When Ag1 Ti3 (space group Pm-3n) (ε_biax = -1% in the (001) plane) is calculated with DFT (PBEsol), the lowest zone-center optical phonon frequency (negative if imaginary) is 123.7 cm-1.
When Pd1 Pt3 (space group I4/mmm) is calculated with HSE06 hybrid DFT, the lowest zone-center optical phonon frequency (negative if imaginary) is 63.50 cm-1.
When Ga1 Ge1 P1 (space group P3m1) (shear strain of +3% between the [0001] and [11-20] directions) is calculated with PET-OMat-S (machine-learned potential), the lowest zone-center optical phonon frequency (negative if imaginary) is 59.03 cm-1.
We ran DFT (PBEsol) on H6 K2 O6 Si1 (space group R-3) and found that its lowest zone-center optical phonon frequency (negative if imaginary) is 100.8 cm-1, its mean high-frequency relative permittivity is 2.672, its long-wavelength refractive index n∞ averaged over polarisation directions is 1.635 and its signed birefringence (nε − nω) is 0.019.
When Al1 Mg1 Pt2 (space group P4/mmm) (lattice fixed to that of MgAu2Al) is calculated with PET-OMAD-S (machine-learned potential), the lowest zone-center optical phonon frequency (negative if imaginary) is 61.85 cm-1.
When Al2 As2 Ga1 Sb1 (space group Imm2) is calculated with PET-OMAD-S (machine-learned potential), the lowest zone-center optical phonon frequency (negative if imaginary) is 69.57 cm-1, the average lattice thermal conductivity at room temperature is 25.73 W/m-K and the average lattice thermal conductivity of the isotopically pure crystal at room temperature is 26.07 W/m-K.
When Ag1 Al1 S4 Zn2 (space group I-42m) (lattice fixed to that of NaZn2AlS4) is calculated with r2SCAN meta-GGA, the lowest zone-center optical phonon frequency (negative if imaginary) is 59.41 cm-1, the mean high-frequency relative permittivity is 5.391, the long-wavelength refractive index n∞ averaged over polarisation directions is 2.322 and the signed birefringence (nε − nω) is -0.070.
We ran DFT (PBEsol) on O4 Si1 Ti1 (space group I-4) (ε_biax = +1% in the (001) plane) and found that its lowest zone-center optical phonon frequency (negative if imaginary) is 39.22 cm-1.
When ordered Mg0.5Zn0.5Se0.75Te0.25 (space group R3m) is calculated with r2SCAN meta-GGA, the lowest zone-center optical phonon frequency (negative if imaginary) is 39.39 cm-1.
We ran PET-MAD-S 1.6+D3(BJ) (machine-learned potential) on ordered BeBr1.5I0.5 (space group Cm) and found that its lowest zone-center optical phonon frequency (negative if imaginary) is 46.08 cm-1.
We ran SevenNet-0 (machine-learned potential) on Ca1 Ga2 In1 (space group Cmcm) and found that its lowest zone-center optical phonon frequency (negative if imaginary) is 49.21 cm-1.
When La2Pt2Al (space group Immm) (on the lattice of La2Ni2Al) is calculated with MACE-MPA-0 (machine-learned potential), the lowest zone-center optical phonon frequency (negative if imaginary) is 68.76 cm-1.
When Al6 As1 P5 (space group P-4m2) (ε_[001] = -0.8%, uniaxial) is calculated with r2SCAN meta-GGA, the lowest zone-center optical phonon frequency (negative if imaginary) is 84.47 cm-1, the average lattice thermal conductivity at room temperature is 55.97 W/m-K, the lattice thermal conductivity perpendicular to the c axis at room temperature is 65.60 W/m-K, the c-axis component of the lattice thermal conductivity tensor at room temperature is 36.73 W/m-K and the average lattice thermal conductivity of the isotopically pure crystal at room temperature is 55.97 W/m-K.
When Ag2 Cd1 I4 (space group P-42m) is calculated with HSE06 hybrid DFT, the lowest zone-center optical phonon frequency (negative if imaginary) is 28.02 cm-1.
When Ag1 C1 N1 O1 (space group P2_1/m) (ε_biax = +2% in the (001) plane) is calculated with DFT-LDA, the lowest zone-center optical phonon frequency (negative if imaginary) is 34.89 cm-1.
When ordered Sc0.4In0.2Al0.4N (space group R-3m) (under 8 GPa) is calculated with DFT (PBEsol), the lowest zone-center optical phonon frequency (negative if imaginary) is 106.3 cm-1, the average lattice thermal conductivity at room temperature is 17.08 W/m-K, the lattice thermal conductivity perpendicular to the c axis at room temperature is 20.06 W/m-K, the c-axis component of the lattice thermal conductivity tensor at room temperature is 11.12 W/m-K and the average lattice thermal conductivity of the isotopically pure crystal at room temperature is 17.09 W/m-K.
We ran HSE06 hybrid DFT on Ag1 Ba1 Br1 I5 (space group P1) and found that its lowest zone-center optical phonon frequency (negative if imaginary) is 26.62 cm-1.
We ran PET-OMAD-S (machine-learned potential) on Hg3 S4 Sb1 (space group P-43m) and found that its lowest zone-center optical phonon frequency (negative if imaginary) is -37.49 cm-1.
When Sc2InAlN4 (space group Cmmm) is calculated with PET-OMat-S (machine-learned potential), the lowest zone-center optical phonon frequency (negative if imaginary) is 125.3 cm-1.
When Ag1 Au1 Hg1 Se1 Si1 Te3 (space group P1) is calculated with DFT (PBEsol), the lowest zone-center optical phonon frequency (negative if imaginary) is 13.83 cm-1.
When B4 N1 P3 (space group Imm2) is calculated with GFN1-xTB (tight binding), the lowest zone-center optical phonon frequency (negative if imaginary) is -197.0 cm-1.
When Al1 Pt2 Sr1 Ti1 (space group I-4m2) is calculated with PET-MAD-S 1.6 (machine-learned potential), the lowest zone-center optical phonon frequency (negative if imaginary) is 105.3 cm-1.
We ran PET-OMat-S (machine-learned potential) on C2 W1 Zr1 (space group P-6) and found that its lowest zone-center optical phonon frequency (negative if imaginary) is 117.5 cm-1.
When NbMoSi (space group P-62m) is calculated with DFT (PBEsol), the lowest zone-center optical phonon frequency (negative if imaginary) is 125.7 cm-1, the phonon-limited in-plane resistivity ρab at room temperature is 92.28 micro-ohm cm, the phonon-limited resistivity along the c axis at room temperature is 41.03 micro-ohm cm, the λe-ph is 0.321 and the electron MFP at room temperature is 4.479 nm.